Computed values

PBEsol run on ScCu2InO4 [C2/m] (remark: without LO-TO splitting) finished: maximum zone-center phonon frequency (no LO-TO splitting) = 676 cm-1
HSE06@PBE run on Mg3O4Zn [P-43m], -1.5% biaxial strain in the (001) plane, other dimensions held finished: theoretical band-gap energy = 4.4 eV
r2SCANh run on O4SiSn [Cmmm], -3% biaxial strain in the (001) plane finished: theoretical E_g^dir = 4.365 eV
PBE run on Mg4HfSnO8 [P2/m] finished: heat of formation = -2.6 eV per atom